DFT (PBEsol) gives Ag5Al [P-3m1, #164] a density of states within about 0.2 eV of the Fermi level of 0.268 states/eV per atom. DFT (r2SCAN) predicts that TiRuAgAl(100) [I-4m2, #119] (3.7 Å thick film) (remark: doubtful) has a work function of 3.70 eV. DFT (PBEsol) predicts that ordered In0.25Al0.75P0.5Sb0.25As0.25 [Cm, #8] has a hole mass (harmonic mean over directions) of 0.224 m_e, a shear modulus (Hill average) of 35.50 GPa, a Young's modulus (Hill average) of 90.75 GPa, a highest zone-centre vibration of the computed cell of 417.1 cm⁻¹, an energy of mixing from InAl3P2As2 and InAl3P2Sb2 in the Cm structure of -1.174 meV/atom and a Poisson's ratio (Hill average) of 0.278. DFT (PBEsol) gives a gallium atom occupying a tin lattice site (Ga_Sn) (6-fold site) in YV6Sn6 [P6/mmm, #191] (1/18 substitution) a substitution energy of -0.04 eV. DFT (r2SCAN) gives Ag substituting for Si in B20 CoSi [P213] (3.12% Ag) (remark: doubtful: the moment doesn't fit the electron count, so bands are partly filled on this k-mesh) a net spin moment of the cell of 3.976 μB and a largest spin moment on one atom of 0.721 μB. HSEsol gives a gold atom occupying a rhodium lattice site (Au_Rh) in Y2IrRh [P4/mmm, #123] (1/8 substitution) a density of states within about 0.4 eV of the Fermi level of 0.351 states/eV per atom. r2SCAN+rVV10 predicts that a neutral Ta-on-Ti antisite in TiAlTa2C4 [P2/m] (32-atom cell) has a density of states within about 0.4 eV of the Fermi level of 0.231 states/eV per atom. hybrid DFT (HSE06) predicts that a platinum atom occupying an iridium lattice site (Pt_Ir) in Mo2Ir3Rh3 [P-6m2, #187] (1/9 substitution) has a density of states within about 0.4 eV of the Fermi level of 0.598 states/eV per atom. r2SCAN+D3(BJ) gives an indium atom occupying a tin lattice site (In_Sn) in Ti2NbSn [Fm-3m, #225] (1/8 substitution) a substitution energy of 0.61 eV. DFT (r2SCAN) gives Ga substituting for Sn in A15 Nb3Sn [Pm-3n] (1 in 8) a lattice constant a of 5.288 Å, a mean distance from the doped site to its 12 nearest neighbours of 2.883 Å and a change in volume per atom of -0.945 %. DFT (r2SCAN) predicts that Nb4GaSb2(101) [I4/mcm, #140] (4.5 Å thick film) has a surface energy of 1.54 J/m². sX-LDA predicts that Cs2AgIrCl6(110) [Fm-3m, #225] (14.2 Å thick film) has a calculated band gap of 1.74 eV. hybrid DFT (HSE06) predicts that Mg2Cd2Zn4AsTe7 [Cm] (middle pair) (remark: doubtful: it includes the strain energy of another functional's geometry) has an interaction energy of the pair (negative for attraction) of -0.070 eV. r2SCAN+rVV10 gives a lead atom occupying a silver lattice site (Pb_Ag) in ordered Ba0.5Ca0.5AgAs [P-3m1, #164] (1/8 substitution) (remark: doubtful: it includes the strain energy of another functional's geometry) a substitution energy of 1.51 eV. r2SCAN+D3(BJ) predicts that a chlorine atom occupying a selenium lattice site (Cl_Se) (site 1 of 5) in Hf2Pt3Se5Te5 [Cm, #8] (1/10 substitution) has a density of states within about 0.4 eV of the Fermi level of 0.199 states/eV per atom. TPSSh gives a neutral vacancy on the selenium sublattice (V_Se) (site 1 of 2) in ordered HgS0.25Se0.5Te0.25 [P1, #1] (32-atom supercell) a calculated widest gap near the Fermi level of 0.650 eV and a calculated gap between filled and empty levels of 0.650 eV.